First-principles data

## ZrPtAl2 (Pnma)
r2SCAN results
CIELAB lightness: 79
a* (CIELAB colour): 0.00
b* (CIELAB color): 2
chroma (C*ab): 2

## Sc6Fe2Co (Immm)
r2SCAN results
n(Sc 3d) per atom summed over filled states: 1.9
band center ε_3d − EF of occupied Sc states: -1.37 eV
n(Fe 3d) per atom summed over filled states: 6.8
band center ε_3d − EF of occupied Fe states: -2.38 eV
n(Co 3d) per atom summed over filled states: 7.9
band center ε_3d − EF of occupied Co states: -1.83 eV

## Ag3Zn2Ga3 (P-1)
r2SCAN results
interband contribution to ε2 at 3 eV: 11
interband contribution to ε2 at 5 eV: 3.2

## C2H5K2NO5S2 (P21/c)
r²SCAN+rVV10 results
average K Bader charge: 0.88 e
average C Bader charge: 1.02 e
average O Bader charge: -1.37 e
average N Bader charge: -1.15 e
average H Bader charge: 0.33 e
average S Bader charge: 1.27 e

## lanthanum fluoride selenide (LaSeF) (Pnma)
r²SCAN+rVV10 results
conduction-band effective mass: 2.50 mₑ

## Lu2Te5O13 (P-1)
r²SCAN+rVV10 results
bulk/shear modulus ratio: 1.48
longitudinal wave speed cL: 3.79 km/s
shear wave velocity: 2.26 km/s
Debye-averaged speed of sound: 2.50 km/s
ΘD: 305 K
minimum lattice thermal conductivity κ_min: 0.77 W/(m·K)

## ScMg4Zn5 (P4/mmm)
r2SCAN results
net magnetic moment μ: 0.04 μ_B/atom

## YZrTe3 (P21/m)
r²SCAN+rVV10 results
band center ε_5p − EF of occupied Te states: -3.23 eV

## Cu3Au2Ga (Cmmm)
r2SCAN results
n(Cu 3d) per atom summed over filled states: 9.8
band center ε_3d − EF of occupied Cu states: -2.99 eV
n(Au 5d) per atom summed over filled states: 9.7
band center ε_5d − EF of occupied Au states: -4.91 eV
n(Ga 4s) per atom summed over filled states: 1.3
band center ε_4s − EF of occupied Ga states: -6.99 eV

## Ti3NbO8 (C2/m)
r²SCAN+U shifted to the HSE06 gap results
long-wavelength refractive index: 2.59
clamped-ion dielectric permittivity ε(∞): 6.71
real part of the complex refractive index at 589 nm: 2.69
birefringence Δn at long wavelengths: 0.447
optical birefringence at 589 nm: 0.490
direct absorption edge (α = 1 μm⁻¹): 1.26 eV

## Tutton salt Rb2Co(SO4)2·6H2O
r²SCAN+U results
E_form: -1.43 eV/atom

## CaSF (Cmce)
r2SCAN results
E_above_hull: 52 meV/atom
atomization energy per atom: 4.86 eV/atom
volumetric mass density: 2.93 g/cm^3

## Cu2HgO4 (I41/amd)
r2SCAN results
n-type DOS effective mass: 6.1 mₑ
effective DOS Nc (T = 300 K): 3.8e+20 per cm³
energy of the next conduction band above the lowest one: 0.00 eV
hole effective mass mp*: 2.2 mₑ
valence-band density-of-states effective mass: 3.3 mₑ
effective density of states at the valence band edge at 300 K: 1.5e+20 per cm³

## NiMn2(PO4)3 (C2)
r²SCAN+U shifted to the HSE06 gap results
refractive index at 589 nm nearly parallel to a*: 2.02
refractive index along the b axis at 589 nm: 2.41
n at 589 nm along the indicatrix axis 3° from the crystallographic c axis: 2.41

## TaCuZn2 (P4mm)
r2SCAN results
reflectance at a wavelength of 450 nm: 49 %
reflectance at a wavelength of 550 nm: 47 %
reflectance at a wavelength of 633 nm: 44 %
reflectance at a wavelength of 650 nm: 44 %

## CaMgAl3 (I-4m2)
r2SCAN results
CIELAB lightness: 82
a* (CIELAB colour): 4
b* (CIELAB color): -4
chroma (C*ab): 6